When an added carbon atom in amorphous Ta₃₆Si₁₄N₅₀ (mean over cells, no tunneling) is calculated with RPBE + harmonic transition-state theory on rescaled r2SCAN geometries and vibrations (remark: not checked against measurements; the glass itself settled at a site, which makes this unsure; mostly host atoms move at a saddle, so the prefactor is poor; for H in metallic glasses such barriers are mostly above the measured ones; a learned potential made the glass; may be off by several orders of magnitude), the log₁₀[D(25 °C)/(m²/s)] is -51.1, the log₁₀[D(100 °C)/(m²/s)] is -42.2 and the log₁₀[D(400 °C)/(m²/s)] is -26.3.
We ran PBEsol + harmonic transition-state theory on rescaled r2SCAN geometries and vibrations on Ar diffusing interstitially in copper dialuminide (space group #140) (in the slowest direction, within the (001) plane) (remark: not checked against measurements; the small cell strains the interstitial, raising its energy; the small cell strains the saddle, raising its energy; one saddle of the network is mostly a move of host atoms, with an assumed prefactor; most of the impurity would be trapped at vacancies, so a measured diffusivity would be lower) and found that its log10 diffusivity (m²/s, T = 100 °C) is -27.8, its log10 diffusivity (m²/s, T = 400 °C) is -18.3, its log10 diffusivity (m²/s, T = 800 °C) is -14.0, its activation energy for diffusion from the Arrhenius slope at 400 °C is 1.57 eV and its log₁₀[D₀/(m² s⁻¹)] at 400 °C is -6.6.
We ran r2SCAN+rVV10 + harmonic transition-state theory on rescaled r2SCAN geometries and vibrations on N diffusing interstitially in rhodium aluminide (space group #221) (remark: not checked against measurements; most of the impurity would be trapped at vacancies, so a measured diffusivity would be lower) and found that its log10 diffusivity (m²/s, T = 100 °C) is -9.1, its log10 diffusivity (m²/s, T = 400 °C) is -8.1, its log10 diffusivity (m²/s, T = 800 °C) is -7.7, its activation energy for diffusion from the Arrhenius slope at 400 °C is 0.16 eV and its log₁₀[D₀/(m² s⁻¹)] at 400 °C is -7.0.
When H migration by the interstitial mechanism in Re (space group P63/mmc) (no tunneling, in the slowest direction, within the (001) plane) is calculated with r2SCAN+rVV10 + harmonic transition-state theory on rescaled r2SCAN geometries and vibrations (remark: the same calculation in r2SCAN missed its lab check on activation energies), the log10 diffusivity (m²/s, T = 100 °C) is -17.2, the log10 diffusivity (m²/s, T = 400 °C) is -12.3, the log10 diffusivity (m²/s, T = 800 °C) is -10.0, the activation energy for diffusion from the Arrhenius slope at 400 °C is 0.82 eV and the log₁₀[D₀/(m² s⁻¹)] at 400 °C is -6.1.
When H diffusing interstitially in Ta₂AlC (space group #194) (no tunneling, in the fastest direction, within the (001) plane) is calculated with r2SCAN + harmonic transition-state theory (remark: not checked against measurements), the log10 diffusivity (m²/s, T = 100 °C) is -13.3, the log10 diffusivity (m²/s, T = 400 °C) is -10.2, the log10 diffusivity (m²/s, T = 800 °C) is -8.7, the activation energy for diffusion from the Arrhenius slope at 400 °C is 0.51 eV and the log₁₀[D₀/(m² s⁻¹)] at 400 °C is -6.3.
When C migration by the interstitial mechanism in Ni2Si (space group Pnma) (in the fastest direction, along [010]) is calculated with r2SCAN + harmonic transition-state theory (remark: not checked against measurements), the log10 diffusivity (m²/s, T = 100 °C) is -18.3, the log10 diffusivity (m²/s, T = 400 °C) is -12.9, the log10 diffusivity (m²/s, T = 800 °C) is -10.4, the activation energy for diffusion from the Arrhenius slope at 400 °C is 0.90 eV and the log₁₀[D₀/(m² s⁻¹)] at 400 °C is -6.2.
When H diffusing interstitially in tungsten mononitride (space group #221) (no tunneling) is calculated with PBEsol + harmonic transition-state theory on rescaled r2SCAN geometries and vibrations (remark: not checked against measurements), the log10 diffusivity (m²/s, T = 100 °C) is -28.0, the log10 diffusivity (m²/s, T = 400 °C) is -17.9, the log10 diffusivity (m²/s, T = 800 °C) is -13.2, the activation energy for diffusion from the Arrhenius slope at 400 °C is 1.68 eV and the log₁₀[D₀/(m² s⁻¹)] at 400 °C is -5.3.
When F diffusing interstitially in nickel (space group #225) (ferromagnetic) is calculated with r2SCAN + harmonic transition-state theory on rescaled RPBE geometries and vibrations (remark: not checked against measurements; this functional tends to overestimate metals' moments; most of the impurity would be trapped at vacancies, so a measured diffusivity would be lower), the log10 diffusivity (m²/s, T = 100 °C) is -16.1, the log10 diffusivity (m²/s, T = 400 °C) is -11.8, the log10 diffusivity (m²/s, T = 800 °C) is -9.7, the activation energy for diffusion from the Arrhenius slope at 400 °C is 0.73 eV and the log₁₀[D₀/(m² s⁻¹)] at 400 °C is -6.3.
When Cl diffusing interstitially in molybdenum (space group #229) is calculated with PBEsol + harmonic transition-state theory on rescaled r2SCAN geometries and vibrations (remark: not checked against measurements; most of the impurity would be trapped at vacancies, so a measured diffusivity would be lower), the log10 diffusivity (m²/s, T = 100 °C) is -8.7, the log10 diffusivity (m²/s, T = 400 °C) is -8.0, the log10 diffusivity (m²/s, T = 800 °C) is -7.7, the activation energy for diffusion from the Arrhenius slope at 400 °C is 0.11 eV and the log₁₀[D₀/(m² s⁻¹)] at 400 °C is -7.2.
When F diffusing interstitially in ScAl (space group #221) is calculated with r2SCAN + harmonic transition-state theory (remark: not checked against measurements), the log10 diffusivity (m²/s, T = 100 °C) is -21.3, the log10 diffusivity (m²/s, T = 400 °C) is -14.9, the log10 diffusivity (m²/s, T = 800 °C) is -11.9, the activation energy for diffusion from the Arrhenius slope at 400 °C is 1.07 eV and the log₁₀[D₀/(m² s⁻¹)] at 400 °C is -6.9.
When an added oxygen atom in amorphous Ta₄N₅ (mean over cells, no tunneling) is calculated with PBEsol + harmonic transition-state theory on rescaled r2SCAN geometries and vibrations (remark: not checked against measurements; a most stable site has a host atom moved to another place, and a lower one may have been missed; a lower path may have been missed; for H in metallic glasses such barriers are mostly above the measured ones; a learned potential made the glass; may be off by several orders of magnitude), the log₁₀[D(25 °C)/(m²/s)] is -63.3, the log₁₀[D(100 °C)/(m²/s)] is -51.9 and the log₁₀[D(400 °C)/(m²/s)] is -31.8.
When H migration by the interstitial mechanism in TaN (space group P-6m2) (no tunneling, in the slowest direction, within the (001) plane) is calculated with r2SCAN + harmonic transition-state theory (remark: not checked against measurements), the log10 diffusivity (m²/s, T = 100 °C) is -40.5, the log10 diffusivity (m²/s, T = 400 °C) is -25.0, the log10 diffusivity (m²/s, T = 800 °C) is -17.7, the activation energy for diffusion from the Arrhenius slope at 400 °C is 2.59 eV and the log₁₀[D₀/(m² s⁻¹)] at 400 °C is -5.6.
We ran r2SCAN+rVV10 + harmonic transition-state theory on rescaled r2SCAN geometries and vibrations on O diffusing interstitially in rhodium silicide (space group #62) (in the slowest direction, along [100]) (remark: not checked against measurements; rough, as the barrier is comparable to kT) and found that its log10 diffusivity (m²/s, T = 100 °C) is -25.7, its log10 diffusivity (m²/s, T = 400 °C) is -16.9, its log10 diffusivity (m²/s, T = 800 °C) is -12.9, its activation energy for diffusion from the Arrhenius slope at 400 °C is 1.45 eV and its log₁₀[D₀/(m² s⁻¹)] at 400 °C is -6.0.
When H diffusing interstitially in dimolybdenum carbide (space group #60) (no tunneling, in the slowest direction, along [100]) is calculated with PBEsol + harmonic transition-state theory on rescaled r2SCAN geometries and vibrations (remark: not checked against measurements), the log10 diffusivity (m²/s, T = 100 °C) is -21.7, the log10 diffusivity (m²/s, T = 400 °C) is -14.7, the log10 diffusivity (m²/s, T = 800 °C) is -11.5, the activation energy for diffusion from the Arrhenius slope at 400 °C is 1.15 eV and the log₁₀[D₀/(m² s⁻¹)] at 400 °C is -6.1.
When C diffusing interstitially in iridium (space group #225) is calculated with RPBE + harmonic transition-state theory on rescaled r2SCAN geometries and vibrations (remark: the same calculation in r2SCAN missed its lab check on diffusivities), the log10 diffusivity (m²/s, T = 100 °C) is -26.5, the log10 diffusivity (m²/s, T = 400 °C) is -17.4, the log10 diffusivity (m²/s, T = 800 °C) is -13.2, the activation energy for diffusion from the Arrhenius slope at 400 °C is 1.51 eV and the log₁₀[D₀/(m² s⁻¹)] at 400 °C is -6.2.
We ran PBEsol + harmonic transition-state theory on rescaled r2SCAN geometries and vibrations on C diffusing interstitially in ruthenium monosilicide (space group #221) (remark: not checked against measurements; most of the impurity would be trapped at vacancies, so a measured diffusivity would be lower) and found that its log10 diffusivity (m²/s, T = 100 °C) is -27.1, its log10 diffusivity (m²/s, T = 400 °C) is -17.8, its log10 diffusivity (m²/s, T = 800 °C) is -13.4, its activation energy for diffusion from the Arrhenius slope at 400 °C is 1.56 eV and its log₁₀[D₀/(m² s⁻¹)] at 400 °C is -6.1.
We ran r2SCAN + harmonic transition-state theory on an added fluorine atom in amorphous Ti₃₅Si₂₂N₄₃ (mean over cells, no tunneling) (remark: not checked against measurements; the glass itself settled at a site, which makes this unsure; for H in metallic glasses such barriers are mostly above the measured ones; a learned potential made the glass; may be off by several orders of magnitude) and found that its log₁₀[D(25 °C)/(m²/s)] is -49.6, its log₁₀[D(100 °C)/(m²/s)] is -41.0 and its log₁₀[D(400 °C)/(m²/s)] is -25.7.
When H diffusing interstitially in zirconium monocarbide (space group #225) (no tunneling) is calculated with r2SCAN + harmonic transition-state theory (remark: not checked against measurements; most of the impurity would be trapped at vacancies, so a measured diffusivity would be lower), the log10 diffusivity (m²/s, T = 100 °C) is -15.5, the log10 diffusivity (m²/s, T = 400 °C) is -11.7, the log10 diffusivity (m²/s, T = 800 °C) is -9.9, the activation energy for diffusion from the Arrhenius slope at 400 °C is 0.65 eV and the log₁₀[D₀/(m² s⁻¹)] at 400 °C is -6.9.
We ran PBEsol + harmonic transition-state theory on rescaled r2SCAN geometries and vibrations on S diffusing interstitially in cobalt aluminide (space group #221) (remark: not checked against measurements; run without spin, though r2SCAN would give the crystal moments; the small cell strains the interstitial, raising its energy; the small cell strains the saddle, raising its energy; most of the impurity would be trapped at vacancies, so a measured diffusivity would be lower) and found that its log10 diffusivity (m²/s, T = 100 °C) is -14.9, its log10 diffusivity (m²/s, T = 400 °C) is -11.4, its log10 diffusivity (m²/s, T = 800 °C) is -9.7, its activation energy for diffusion from the Arrhenius slope at 400 °C is 0.60 eV and its log₁₀[D₀/(m² s⁻¹)] at 400 °C is -6.9.
We ran PBEsol + harmonic transition-state theory on rescaled r2SCAN geometries and vibrations on N diffusing interstitially in trinickel silicide (space group #221) (remark: not checked against measurements; reaching this path from the most stable site may cost more) and found that its log10 diffusivity (m²/s, T = 100 °C) is -23.6, its log10 diffusivity (m²/s, T = 400 °C) is -15.5, its log10 diffusivity (m²/s, T = 800 °C) is -11.8, its activation energy for diffusion from the Arrhenius slope at 400 °C is 1.34 eV and its log₁₀[D₀/(m² s⁻¹)] at 400 °C is -5.5.
We ran r2SCAN + harmonic transition-state theory on C diffusing interstitially in ruthenium aluminide (space group #221) (remark: not checked against measurements) and found that its log10 diffusivity (m²/s, T = 100 °C) is -29.4, its log10 diffusivity (m²/s, T = 400 °C) is -19.1, its log10 diffusivity (m²/s, T = 800 °C) is -14.2, its activation energy for diffusion from the Arrhenius slope at 400 °C is 1.73 eV and its log₁₀[D₀/(m² s⁻¹)] at 400 °C is -6.1.
We ran PBEsol + harmonic transition-state theory on rescaled r2SCAN geometries and vibrations on Cl migration by the interstitial mechanism in TiSi2 (space group Fddd) (at rest Cl takes a site of Si and pushes that atom out, with a the shortest axis and c the longest, in the slowest direction, along [010]) (remark: not checked against measurements; most of the impurity would be trapped at vacancies, so a measured diffusivity would be lower) and found that its log10 diffusivity (m²/s, T = 100 °C) is -25.4, its log10 diffusivity (m²/s, T = 400 °C) is -17.0, its log10 diffusivity (m²/s, T = 800 °C) is -13.2, its activation energy for diffusion from the Arrhenius slope at 400 °C is 1.39 eV and its log₁₀[D₀/(m² s⁻¹)] at 400 °C is -6.7.
When an added fluorine atom in amorphous WN (mean over cells, no tunneling) is calculated with r2SCAN + harmonic transition-state theory (remark: not checked against measurements; a cell of the glass isn't fully settled; for H in metallic glasses such barriers are mostly above the measured ones; a learned potential made the glass; may be off by several orders of magnitude), the log₁₀[D(25 °C)/(m²/s)] is -53.3, the log₁₀[D(100 °C)/(m²/s)] is -44.0 and the log₁₀[D(400 °C)/(m²/s)] is -27.4.
When an added oxygen atom in amorphous Ti₃₅Si₂₂N₄₃ (mean over cells, no tunneling) is calculated with PBEsol + harmonic transition-state theory on rescaled r2SCAN geometries and vibrations (remark: not checked against measurements; mostly host atoms move at a saddle, so the prefactor is poor; a site's energy may be too low, if the glass itself settled; a most stable site has a host atom moved to another place, and a lower one may have been missed; for H in metallic glasses such barriers are mostly above the measured ones; a learned potential made the glass; may be off by several orders of magnitude), the log₁₀[D(25 °C)/(m²/s)] is -40.7, the log₁₀[D(100 °C)/(m²/s)] is -33.8 and the log₁₀[D(400 °C)/(m²/s)] is -21.6.
We ran r2SCAN + harmonic transition-state theory on O diffusing interstitially in Ni₂Al₃ (space group #164) (in the slowest direction, along [001]) (remark: not checked against measurements; a lower path may have been missed; reaching this path from the most stable site may cost more) and found that its log10 diffusivity (m²/s, T = 100 °C) is -51.7, its log10 diffusivity (m²/s, T = 400 °C) is -31.5, its log10 diffusivity (m²/s, T = 800 °C) is -22.1, its activation energy for diffusion from the Arrhenius slope at 400 °C is 3.36 eV and its log₁₀[D₀/(m² s⁻¹)] at 400 °C is -6.3.
When an extra H atom in amorphous W2N (mean over cells, no tunneling) is calculated with r2SCAN + harmonic transition-state theory (remark: not checked against measurements; the glass itself settled at a site, which makes this unsure; for H in metallic glasses such barriers are mostly above the measured ones; a learned potential made the glass; may be off by several orders of magnitude), the log₁₀[D(25 °C)/(m²/s)] is -24.6, the log₁₀[D(100 °C)/(m²/s)] is -21.0 and the log₁₀[D(400 °C)/(m²/s)] is -14.5.
When F diffusing interstitially in titanium monosilicide (space group #62) (in the fastest direction, along [010]) is calculated with RPBE + harmonic transition-state theory on rescaled r2SCAN geometries and vibrations (remark: not checked against measurements; most of the impurity would be trapped at vacancies, so a measured diffusivity would be lower), the log10 diffusivity (m²/s, T = 100 °C) is -16.0, the log10 diffusivity (m²/s, T = 400 °C) is -11.7, the log10 diffusivity (m²/s, T = 800 °C) is -9.7, the activation energy for diffusion from the Arrhenius slope at 400 °C is 0.71 eV and the log₁₀[D₀/(m² s⁻¹)] at 400 °C is -6.3.
When O diffusing interstitially in niobium trialuminide (space group #139) (in the fastest direction, within the (001) plane) is calculated with PBEsol + harmonic transition-state theory on rescaled r2SCAN geometries and vibrations (remark: not checked against measurements), the log10 diffusivity (m²/s, T = 100 °C) is -15.1, the log10 diffusivity (m²/s, T = 400 °C) is -11.2, the log10 diffusivity (m²/s, T = 800 °C) is -9.5, the activation energy for diffusion from the Arrhenius slope at 400 °C is 0.64 eV and the log₁₀[D₀/(m² s⁻¹)] at 400 °C is -6.5.
When Cl diffusing interstitially in nickel monosilicide (space group #62) (at rest Cl takes a site of Si and pushes that atom out, in the fastest direction, along [010]) is calculated with r2SCAN+rVV10 + harmonic transition-state theory on rescaled r2SCAN geometries and vibrations (remark: not checked against measurements; the small cell strains the interstitial, raising its energy; the small cell strains the saddle, raising its energy; one saddle of the network is mostly a move of host atoms, with an assumed prefactor; an unconverged hop may be higher; a lower path may have been missed; most of the impurity would be trapped at vacancies, so a measured diffusivity would be lower; reaching this path from the most stable site may cost more), the log10 diffusivity (m²/s, T = 100 °C) is -29.0, the log10 diffusivity (m²/s, T = 400 °C) is -19.0, the log10 diffusivity (m²/s, T = 800 °C) is -14.4, the activation energy for diffusion from the Arrhenius slope at 400 °C is 1.65 eV and the log₁₀[D₀/(m² s⁻¹)] at 400 °C is -6.6.
We ran RPBE + harmonic transition-state theory on rescaled r2SCAN geometries and vibrations on H diffusing interstitially in molybdenum mononitride (space group #62) (no tunneling, in the slowest direction, along [100]) (remark: not checked against measurements; most of the impurity would be trapped at vacancies, so a measured diffusivity would be lower) and found that its log10 diffusivity (m²/s, T = 100 °C) is -16.9, its log10 diffusivity (m²/s, T = 400 °C) is -12.1, its log10 diffusivity (m²/s, T = 800 °C) is -9.9, its activation energy for diffusion from the Arrhenius slope at 400 °C is 0.80 eV and its log₁₀[D₀/(m² s⁻¹)] at 400 °C is -6.1.
When B diffusing interstitially in titanium trialuminide (space group #139) (in the fastest direction, within the (001) plane) is calculated with r2SCAN + harmonic transition-state theory (remark: not checked against measurements), the log10 diffusivity (m²/s, T = 100 °C) is -25.6, the log10 diffusivity (m²/s, T = 400 °C) is -17.0, the log10 diffusivity (m²/s, T = 800 °C) is -13.0, the activation energy for diffusion from the Arrhenius slope at 400 °C is 1.43 eV and the log₁₀[D₀/(m² s⁻¹)] at 400 °C is -6.3.
When P diffusing interstitially in titanium aluminide (space group #123) (in the slowest direction, within the (001) plane) is calculated with RPBE + harmonic transition-state theory on rescaled r2SCAN geometries and vibrations (remark: not checked against measurements; run without spin, though r2SCAN would give the crystal moments; most of the impurity would be trapped at vacancies, so a measured diffusivity would be lower), the log10 diffusivity (m²/s, T = 100 °C) is -27.0, the log10 diffusivity (m²/s, T = 400 °C) is -17.5, the log10 diffusivity (m²/s, T = 800 °C) is -13.0, the activation energy for diffusion from the Arrhenius slope at 400 °C is 1.59 eV and the log₁₀[D₀/(m² s⁻¹)] at 400 °C is -5.6.